With LDA, we obtain for orthorhombic Mo2NbZrSi2 (Pmn21) a near-Fermi-level density of states (DOS, window half-width ≈ 0.4 eV) of 0.616 states/eV per atom.
Calculations on tetragonal AuBaP (I-4m2) with LDA yield a near-Fermi-level density of states (DOS, window half-width ≈ 0.4 eV) of 0.270 states/eV per atom.